DFT results

Q: What does r²SCAN give for Y2PdZn3 [Pmm2]?
A: The average Bader volume per Y atom is 16.1 Å³, the average Bader volume per Pd atom is 25.0 Å³ and the average Bader volume per Zn atom is 20.9 Å³.

Q: What does r²SCAN give for Rb₂IrH₇ [C2/c]?
A: The volume is 15 A^3/atom.

Q: What does r²SCAN give for magnesium sulfate [Pmn2₁]?
A: The sulfur 3p occupation number per atom is 1.2, the S 3p-band center vs. VBM (occupied states) is -6.31 eV, the oxygen 2p occupation number per atom is 5.0 and the O 2p-band center vs. VBM (occupied states) is -3.04 eV.

Task: estimate the r²SCAN result for Y6Al2Sn [Immm].
Answer: volume 28 A^3/atom

Task: estimate the r²SCAN result for Ca2Pd3AuAs4 [P-4m2].
Answer: C_abs/V of a small sphere in water (400–700 nm) 27 μm²/μm³ and C_abs/V of a small sphere in water (700–1350 nm) 5.2 μm²/μm³

Task: estimate the r²SCAN result for Cu2Mg3(AsO4)3 [C2/c].
Answer: total magnetic moment per atom 0.0 Bohr magnetons per atom

Task: estimate the r²SCAN+U result for Ca3Fe2Ge3O12 [Ia-3d].
Answer: energy separation to the next valence band of the same spin 0.00 eV

Q: What does r²SCAN give for NiPdPt₂ [P4/mmm]?
A: The Ni 3d projected DOS at the Fermi level (states/eV per Ni atom) is 0.74, the Pd 4d projected DOS at the Fermi level (states/eV per Pd atom) is 0.59 and the Pt 5d projected DOS at the Fermi level (states/eV per Pt atom) is 0.57.

Task: estimate the HSE result for Tl2Sc2USe6 [C2/m].
Answer: calculated smallest valence-to-conduction band separation at the same k-point 2.14 eV

Q: What does r²SCAN give for YScAg [I4mm]?
A: The local magnetic moment on Y is 0.35 Bohr magnetons and the local magnetic moment on Sc is 0.42 Bohr magnetons.

Q: What does r²SCAN give for Ag3Cr2O8 [Cmce]?
A: The Vzz(Cr) is -0.79 ×10²¹ V/m², the EFG asymmetry parameter η at the Cr site is 0.22, the magnitude of CQ(Cr) is 2.87 MHz and the frequency of the uppermost Cr NQR line is 1.45 MHz.

Task: estimate the r²SCAN+rVV10 result for C₉H₁₁BrN₂O₃ [P1̄].
Answer: average partial charge on carbon by Bader partitioning 0.52 e, average partial charge on hydrogen by Bader partitioning 0.16 e, average partial charge on oxygen by Bader partitioning -1.25 e, average partial charge on nitrogen by Bader partitioning -1.30 e and average partial charge on bromine by Bader partitioning -0.04 e